First-principles data

Within r2SCAN, Hf3CN2 [C2/m] (C2/m configuration, 44% heteroatomic pairs) is found to have a V/N of 11.8 Å³ per atom.